Calculated properties

* amorphous Si$_3$N$_4$ with 4.3 NH$_2$ and 4.3 NH per 100 Å² of surface, reaction [C2H3O2]* + MoO2Cl2 → Cl* + [C2H3O2]MoO2Cl at a full inhibitor layer of acetic acid (bound by AcOH + NH2* → C2H3O2* + NH3; 4.3 per nm²), 1.16 nm² surface unit cell, gas-phase pressure of 10 Pa: transition-state theory on rev-vdW-DF2//r2SCAN+rVV10 (remark: not checked against measurements; from a constrained structure, not a true saddle; its edge-sharing tetrahedra may be unusually reactive; one patch of a glass that a learned potential made; the slab has a lower form; with estimated vibrations) log10 of the rate constant from the adsorbed state in s⁻¹ at 400 °C -1.0
* amorphous SiO$_2$ with 4.1 OH per 100 Å² of surface, reaction O-H* + RuO4 → O-RuO3(OH)* at a full inhibitor layer of butyltrihydroxysilane (bound by Si(nBu)(OH)3 + H* → SiC4H11O2* + H2O; 2.8 per nm²), 1.45 nm² surface unit cell, gas-phase pressure of 10 Pa: transition-state theory on rev-vdW-DF2//r2SCAN+rVV10 (remark: not checked against measurements; one patch of a glass that a learned potential made; the slab has a lower form; with estimated vibrations) log10 of the rate constant from the adsorbed state in s⁻¹ at 250 °C -2.0